Within r2SCAN+rVV10, a shorted capacitor of monoclinic (P21/c) ZrO2 (001) between N-ended TiN(111) electrodes (8 cation planes thick, clamped to the polar phase's lattice, twofold axis a along the polar phase's long axis, rock-salt TiN strained to fit the film, abrupt single-domain model, at the narrower of its two interfaces) (remark: not checked against measurements; the film didn't stay uniform, so its phase and any polarization are only the starting ones; an electrode reconstructed; the film reconstructed here) is found to have an areal density of contacts from the film's Zr to the electrode's Ti of 21.3 per nm², a shortest length of contacts from the film's Zr to the electrode's Ti of 3.05 Å and a mean length of contacts from the film's Zr to the electrode's Ti of 3.44 Å.